Formula & Space group & System & Theory & Remark & Result \\
\hline
FrVS3 & P-1 & - & HSE06 hybrid DFT & - & computed band gap 1.6 eV \\
LaMn$_{2}$Al$_{3}$ & P6/mmm, hexagonal & - & r²SCAN + SOC & - & magnetic anisotropy constant -0.10 MJ/m³; magnetic anisotropy energy -0.036 meV per magnetic atom \\
TiIrSn & Pnma, orthorhombic & Mössbauer hyperfine parameters of 193Ir & r2SCAN meta-GGA & - & quadrupole splitting (Ir) 1.77 mm/s; field gradient Vzz (Ir) 10.1 ×10²¹ V/m²; field gradient's asymmetry (Ir) 0.93 \\
Y$_{3}$Al$_{2}$ & P4$_{2}$/mnm, tetragonal & - & r2SCAN meta-GGA & - & computed band gap 0.0 eV \\
Ba$_{3}$Zn$_{4}$Si$_{2}$ & C2/m, monoclinic & - & r2SCAN meta-GGA & - & field gradient's asymmetry (Si) 0.42 \\
kermesite (antimony oxysulfide) & - & conduction electrons & HSE06 + SOC & - & Seebeck coefficient at 300 K (doping 1e+21 per cm³) -14 μV/K \\
MgZr$_{4}$Co$_{5}$ & P4/mmm, tetragonal & - & r²SCAN + SOC & - & magnetic anisotropy constant 0.0086 MJ/m³; magnetic anisotropy energy 0.0017 meV per magnetic atom \\
Hf4CoGa & P4/mcc & - & r²SCAN + SOC & - & magnetic anisotropy constant -0.043 MJ/m³; magnetic anisotropy energy -0.031 meV per magnetic atom \\
BaAgAuGeS$_{4}$ & C2, monoclinic & - & r²SCAN+rVV10 & - & rms displacement at 298 K (Au, a) 0.134 Å; rms displacement at 298 K (Au, b) 0.128 Å; rms displacement at 298 K (Au, c) 0.110 Å; rms displacement at 298 K (Ge, a) 0.097 Å; rms displacement at 298 K (Ge, b) 0.111 Å; rms displacement at 298 K (Ge, c) 0.094 Å \\
Sr2SnMoO6 & P21/c & - & r2SCAN meta-GGA & - & sizes of spin moments (with spin-orbit coupling, Mo) 1.06 μB; net spin moment (with spin-orbit coupling) 2.00 μB per formula unit \\
Ca$_{2}$AgRuO$_{6}$ & R3, rhombohedral & - & r2SCAN meta-GGA & - & rms displacement along one axis at 0 K (Ag) 0.036 Å; rms displacement along one axis at 0 K (Ca) 0.050 Å; rms displacement along one axis at 0 K (Ru) 0.033 Å; rms displacement along one axis at 0 K (O) 0.059 Å \\
I41md NbP(001) on F-43m ZnS(100) & - & - & r²SCAN+rVV10 & this method failed a lab check: work of separation & work of separation 0.55 J/m² \\